| crystal | space group | system | theory | remark | result |
|---|---|---|---|---|---|
| PtGaSe3 | P-3m1 | - | rev-vdW-DF2 | - | net magnetic moment 0.00 μB/atom |
| La3Mo2N6 | I4/mmm | (103) surface | r²SCAN | - | work function 2.47 eV |
| Hf2Ta4Rh5Ir2Sb7 | P1 | (21-3) surface | r²SCAN | may be polar | surface energy 1.77 J/m2 |
| KHfO(AsO4) | Pna21 | - | r²SCAN | - | net magnetic moment 0.00 μB/atom |
| TlCuSc2SeS3 | P2/m | - | r²SCAN+rVV10 | - | density 5.26 g/cm³; energy above competing phases 11 meV/atom; cohesive energy 4.86 eV/atom |
| LiSr2Nd6Al3O16 | P4/mmm | - | G0W0 from r²SCAN | 4f levels left out | least direct gap by G0W0 from r2SCAN 4.67 eV; excess of the least direct gap over the band gap by G0W0 from r2SCAN 0.00 eV |
| SrSO4 | I41/amd | (100)-oriented surface | r²SCAN | - | ionization energy 7.27 eV |
| SnGe4O9 | C2 | - | r²SCAN | - | formation energy -1.69 eV/atom |
| MoB2 | C2/m | (001)-oriented surface | r²SCAN | - | surface energy 1.08 J/m2 |
| MgBe2Se3 | Imm2 | - | r²SCAN+rVV10 | - | density 3.92 g/cm³; energy above competing phases 54 meV/atom; cohesive energy 4.01 eV/atom |
| LaGa6 | C2/m | (201)-oriented surface | the study of adsorption in HSE06+D4 (starting from r²SCAN's structures) | - | adsorption energy of O by HSE06+D4 -0.73 eV |
| KTlZrF8 | C2/c | (110)-oriented surface | r²SCAN | - | surface energy 0.40 J/m2 |
| KFeSiO4 | Cc | - | r²SCAN+U | - | net magnetic moment 0.00 μB/atom |
| LaNi4Si | Cmmm | (131)-oriented surface, non-spin-polarized | r²SCAN | - | surface energy 1.63 J/m2 |
| LiTa6Nb12C15S6 | P31m | - | r²SCAN | - | volume 13.0 Å³/atom |
| Ga4Sb3S4 | P312 | - | r²SCAN+D4 | - | density 4.28 g/cm³; energy above competing phases 35 meV/atom |